Computed values

Compound	Symmetry	System	Theory	Result
trigonal NbTeSe	P3m1	no spin	r2SCAN+D4	ρ 6.69 g cm⁻³; DOS(E_F) 0.724 per eV per atom
RuTe8S7O32	P1	-	r2SCAN	ρ 4.13 g cm⁻³; energy relative to competing phases 179 meV per atom; atomization energy per atom 3.84 eV per atom